First-principles data

Task: estimate the r2SCAN result for hexagonal ZrVS2 (P63/mmc).
Answer: magnetic moment 0.00 μB/atom

Task: estimate the r2SCAN result for tetragonal Sr2NiNbO6 (I4/mcm).
Answer: mass per unit volume 5.85 g cm⁻³ and atomisation energy per atom 5.86 eV/atom

Q: What does r2SCAN give for tetragonal SrIr2GeAs (P4/nmm)?
A: The average volume per atom is 19.5 Å^3/atom.

Task: estimate the PBE result for hexagonal Ti3Pd2In3 (P-62m).
Answer: mass per unit volume 7.88 g cm⁻³, decomposition energy (negative if stable) -9 meV/atom, atomisation energy per atom 4.15 eV/atom and N(EF) 0.52 per eV per atom

Task: estimate the r2SCAN result for Eu2RhH5 (I4mm).
Answer: mass per unit volume 6.60 g cm⁻³, decomposition energy (negative if stable) 9 meV/atom, atomisation energy per atom 3.34 eV/atom and N(EF) 0.10 per eV per atom

Task: estimate the PBE result for LaPt4Si2 (P42/mnm).
Answer: calculated band gap 0.00 eV

Q: What does r2SCAN give for rhombohedral CaY2Co2Ni7 (R-3m)?
A: The calculated band gap is 0.00 eV.

Q: What does r2SCAN+rVV10 give for tetragonal iron(II) sulfide (I-4m2)?
A: The energy difference ΔE = E(AFM) − E(FM) with both states in the same structure is -281.0 meV per magnetic atom, the Δ(E_↑↓ − E_↑↑) per 1% increase in cell volume is 6.09 meV per magnetic atom, the ratio of magnetic moment magnitudes, parallel to antiparallel spin order is 1.11, the −Δ(EFM − E_AFM)/(EFM − E_AFM) for a 1% volume increase is 2.2 % and the AFM stabilization energy relative to FM order at identical geometry is 281 meV per magnetic atom.

Q: What does r2SCAN give for tetragonal Ta4W3 (I4/mmm)?
A: The mass per unit volume is 17.80 g cm⁻³, the decomposition energy (negative if stable) is 7 meV/atom and the N(EF) is 0.89 per eV per atom.

Q: What does r2SCAN+U give for orthorhombic KFeBr3 (Pnma)?
A: The mass per unit volume is 3.94 g cm⁻³ and the decomposition energy (negative if stable) is -15 meV/atom.

Task: estimate the r2SCAN result for monoclinic Cs2AuF5 (C2/m).
Answer: average volume per atom 22.1 Å^3/atom

Q: What does r2SCAN give for orthorhombic BaFe2N3 (Cmc21)?
A: The formation energy from the elements is -0.40 eV/atom.